First-principles data

When Co9Se6S2 (Fm-3m) is calculated with DFT (r2SCAN), the maximum on-site magnetic moment is 1.16 μ_B, the saturation magnetization is 0.00 T, the absolute value of the spin polarization at EF is 0.00 % and the min(E_non-FM) − EFM is -25 meV per magnetic atom.

When La2Mg2Zn2HfWO12 (P2/c) is calculated with DFT (r2SCAN), the atomic volume is 11.9 Å3/atom.

We ran DFT (r2SCAN) on Fe2Ga (I4/mmm) and found that its atomic volume is 12.4 Å3/atom.

We ran DFT (r2SCAN) on a (11-3)-oriented surface of Nd6O7Se2 (P2/m) (remark: perhaps lowered by a distortion) and found that its surface energy per unit area is 0.64 J m⁻².